harmonic transition-state theory on rev-vdW-DF2 run on reaction MoF5* + SiI3* → MoF4* + SiFI3* on the Si-terminated tetragonal MoSi2(112) surface (remark: this method missed its lab check on barriers; an adsorbate has partly split; only an estimate, as no saddle converged) finished: base-10 logarithm of the per-site reverse rate constant in s⁻¹ at 300 °C and unit coverages = -16.6
harmonic transition-state theory on optB88-vdW//rev-vdW-DF2 run on Si2H6(ads) → 2 SiH3(ads) on Mo(110) with 10.7 preadsorbed F atoms per nm², 1.12 nm² cell (remark: the same calculation in rev-vdW-DF2 missed its lab check on clean surfaces' barriers; the layer rearranges into a higher form than its reference, and a lower one may exist; an adsorbed state may be short-lived; the layer has a lower arrangement that the search missed; only an estimate, as no saddle converged; further bonds break past the saddle) finished: base-10 logarithm of the per-site reverse rate constant in s⁻¹ at 300 °C and unit coverages = -15.4
harmonic transition-state theory on rev-vdW-DF2 run on reaction H2* → 2 H* on Ru(0001) precovered with 1.9 dmpd per nm², 1.59 nm² cell, dmpd: 2,4-dimethylpentadienyl (remark: this method missed its lab check on clean surfaces' barriers) finished: base-10 logarithm of the per-site reverse rate constant in s⁻¹ at 300 °C and unit coverages = 7.4, log10 of the reactive uptake coefficient at 300 °C, excluding site blocking by the layer = -0.2
harmonic transition-state theory on optB88-vdW//rev-vdW-DF2 run on reaction Al(CH3CH(CH2)CH3)(acac)* → Al(acac)* + CH3CH(CH2)CH3* on Al-terminated θ-CuAl2(001), acac: acetylacetonate (remark: the same calculation in rev-vdW-DF2 missed its lab check on barriers; the surface itself rearranges) finished: base-10 logarithm of the per-site reverse rate constant in s⁻¹ at 300 °C and unit coverages = 6.6
harmonic transition-state theory on optB88-vdW//rev-vdW-DF2 run on bond cleavage in Mo(NH2)I3* yielding Mo(NH)I3* and H* on the Mo/N-terminated (001) facet of β-phase Mo2N (remark: the same calculation in rev-vdW-DF2 missed its lab check on barriers; the program warned about an electronic state) finished: base-10 logarithm of the per-site reverse rate constant in s⁻¹ at 300 °C and unit coverages = 2.0
harmonic transition-state theory on r2SCAN+rVV10//rev-vdW-DF2 run on surface reaction Al(CH3)(ads) + H(ads) → Al(ads) + CH4(ads) on Al-terminated Al3Ta(110) (remark: the same calculation in rev-vdW-DF2 missed its lab check on barriers) finished: base-10 logarithm of the per-site reverse rate constant in s⁻¹ at 300 °C and unit coverages = -5.9
harmonic transition-state theory on optB88-vdW//rev-vdW-DF2 run on reaction of adsorbed TaI2 with adsorbed H to form adsorbed TaI and adsorbed HI on the Si-terminated (10-12) facet of TaSi2 (remark: the same calculation in rev-vdW-DF2 missed its lab check on barriers) finished: base-10 logarithm of the per-site reverse rate constant in s⁻¹ at 300 °C and unit coverages = 11.9
harmonic transition-state theory on optB88-vdW//rev-vdW-DF2 run on CCCC* dissociation into CCC* and C* on the Al/Co-terminated CoAl(110) surface (remark: the same calculation in rev-vdW-DF2 missed its lab check on barriers; the program warned about an electronic state) finished: base-10 logarithm of the per-site reverse rate constant in s⁻¹ at 300 °C and unit coverages = 0.3
harmonic transition-state theory on RPBE//rev-vdW-DF2 run on the reaction HCl* + O* → OH* + Cl* on Al/Ni-terminated NiAl(110) finished: base-10 logarithm of the per-site reverse rate constant in s⁻¹ at 300 °C and unit coverages = 7.8
harmonic transition-state theory on RPBE//rev-vdW-DF2 run on dissociation of adsorbed CH3F into adsorbed CH3 and F on Ir(111) (remark: only an estimate, as no saddle converged) finished: base-10 logarithm of the per-site reverse rate constant in s⁻¹ at 300 °C and unit coverages = -0.4, common logarithm of the reaction probability per molecule striking the surface from the gas at 300 °C = -15.1
harmonic transition-state theory on r2SCAN+rVV10//rev-vdW-DF2 run on Rh(CO)4* → Rh(CO)3* + CO* on Rh(111) with 4.0 CO/nm² preadsorbed, 1.01 nm² cell (remark: the same calculation in rev-vdW-DF2 missed its lab check on clean surfaces' barriers; the slab's lower magnetic state isn't used) finished: base-10 logarithm of the per-site reverse rate constant in s⁻¹ at 300 °C and unit coverages = 6.8
harmonic transition-state theory on r2SCAN+rVV10//rev-vdW-DF2 run on the reaction Al(CH3CH(CH2)CH3)2Cl* → Al(CH3CH(CH2)CH3)Cl* + CH3CH(CH2)CH3* on Al/Ir-terminated IrAl(110) (remark: the same calculation in rev-vdW-DF2 missed its lab check on barriers) finished: base-10 logarithm of the per-site reverse rate constant in s⁻¹ at 300 °C and unit coverages = 5.4, common logarithm of the reaction probability per molecule striking the surface from the gas at 300 °C = 0.0
harmonic transition-state theory on rev-vdW-DF2 run on CHCHCHCHCH* → CHCHCHCCH* + H* on the Ni/Si-terminated NiSi(010) surface (lattice parameters b < a < c) (remark: this method missed its lab check on barriers) finished: base-10 logarithm of the per-site reverse rate constant in s⁻¹ at 300 °C and unit coverages = 3.6
harmonic transition-state theory on RPBE//rev-vdW-DF2 run on H loss from cyclic C(CH2CH3)CH2CH2CH2CH* to cyclic C(CH2CH3)CH2CH2CHCH* and adsorbed H on Si-terminated CoSi2(111) finished: base-10 logarithm of the per-site reverse rate constant in s⁻¹ at 300 °C and unit coverages = 3.2, common logarithm of the reaction probability per molecule striking the surface from the gas at 300 °C = -16.9
harmonic transition-state theory on optB88-vdW//rev-vdW-DF2 run on reaction TiI4* + Si* → TiI3* + SiI* on Si/Ti-terminated C54-TiSi2(131) (axes a < b < c) (remark: the same calculation in rev-vdW-DF2 missed its lab check on barriers; the surface itself rearranges; close to its periodic image, so may depend on the cell's size) finished: base-10 logarithm of the per-site reverse rate constant in s⁻¹ at 300 °C and unit coverages = 7.0
harmonic transition-state theory on optB88-vdW//rev-vdW-DF2 run on dissociation of adsorbed Al(CH3)3Br into adsorbed Al(CH3)3 and Br on W(110) (remark: the same calculation in rev-vdW-DF2 missed its lab check on barriers; no saddle, as the path falls straight to the products; further bonds break past the saddle) finished: base-10 logarithm of the per-site reverse rate constant in s⁻¹ at 300 °C and unit coverages = 12.3